formula & symmetry & system & method & remark & result \\
\hline
Sn₅Si₇ & P3m1 & - & PBE & - & formation energy 0.17 eV/atom \\
α-quartz SiO₂ & P3₂21 & -4.5% (0001) biaxial strain & PBEsol & - & energy relative to the unstrained cell 15.56 meV/atom; mean in-plane stress, positive in tension -4.214 GPa \\
LuGaO3 & P63/mmc & -2.4% uniaxial strain along [1-100] & MACE-MPA-0+D3(BJ) (machine-learned potential) & - & energy relative to the unstrained cell 3.494 meV/atom; uniaxial stress, positive in tension -3.844 GPa \\
HfMoN₂ & C2/m & - & SevenNet-l3i5 (machine-learned potential) & - & bulk modulus 184 GPa \\
VTaC₂ & P6̄ & - & PET-MAD-S 1.6 (machine-learned potential) & without LO-TO splitting & highest zone-center phonon frequency 801 cm-1 \\
Al3Ta2N3O4 & I-4m2 & - & r2SCAN & - & calculated band gap 0.00 eV \\
TiSnS₄ & P3̄m1 & +0.8% (0001) biaxial strain & SevenNet-0+D3(BJ) (machine-learned potential) & without LO-TO splitting & highest zone-center phonon frequency 330 cm-1 \\
Ti2Ge2SeS & P4mm & - & LDA & - & formation energy -0.97 eV/atom \\